DFT results

According to r2SCAN, CaGd4O4(BO3)2 in P-1 has a density of 6.10 g/cm³, an energy above competing phases of 48 meV/atom and a cohesive energy of 6.86 eV/atom.